ωB97X-D3(BJ) predicts that gaseous GaCl2(OSiH3)⁺ (doublet, cation of: dichloro(siloxo)gallium) has a Hirshfeld atomic charge of Ga of 0.72 e, a lowest Cl Hirshfeld atomic charge of -0.04 e, a most positive Hirshfeld charge on a single Cl atom of 0.09 e, a Hirshfeld charge on the siloxo ligand of 0.23 e, a Hirshfeld spin density on Ga of 0.02 and a lowest Hirshfeld spin population (N_α − N_β) on one Cl atom of 0.00.
ωB97M-V/SMD//B3LYP-D4 gives the transformation of H3PO4 + Ga(OH)2(SbH2)(H2O) into P(O)(OH)2(OGa(OH)2(H2O)) + SbH3 with H2O as the solvent (undissociated species, c = 1 mol/L, pure H2O as implicit solvent only) (remark: checked against only a few measurements) a reaction Gibbs energy Δ_rG at 25 °C of -35.5 kJ/mol and an electronic energy change of the reaction of -39.2 kJ/mol.
r2SCAN + T-matrix and Boltzmann transport predicts that K on Si's site in 3C-SiC (F-43m) (charge +1, 2 unpaired electrons, no free-carrier scattering, 1e20 defects/cm³) (remark: this method missed its lab check on dopants that give free carriers; leaves out scattering by the defect's spin or reorientation; may not be converged in the phonon mesh) has a κ_lat at 300 K with the defects modeled as pure mass disorder of 434 W/(m K).
r2SCAN meta-GGA predicts that 9R Li has a lattice parameter a (hexagonal setting) of 3.098 angstrom and a c (hexagonal axes) of 22.768 angstrom.